DFT results

Q: What does OFR2 give for substitutional oxygen on the nitrogen site (O_N) (site 3 of 5) in Hf3Zr3CN5 in Pmm2 (1 in every 10 substituted)?
A: The density of states within about 0.4 eV of the Fermi level is 0.290 states/eV per atom.

Q: What does r2SCAN give for substitutional antimony on the sulfur site (Sb_S) in Pt4SSe6Te in P1 (1 in every 4 substituted)?
A: The density of states within about 0.4 eV of the Fermi level is 0.210 states/eV per atom.

Q: What does r2SCAN give for P substituting for C in Mn4C in Pm-3m (1 in 7)?
A: The density of states within about 0.4 eV of the Fermi level is 0.762 states/eV per atom, the spin polarisation near the Fermi level is -37.55 %, the net spin moment of the cell is 98.26 μB and the largest spin moment on one atom is 4.167 μB.

Q: What does MS1 give for substitutional rhodium on the zirconium site (Rh_Zr) in dizirconium silicide in I4/mcm (1 in every 16 substituted)?
A: The density of states within about 0.4 eV of the Fermi level is 0.596 states/eV per atom.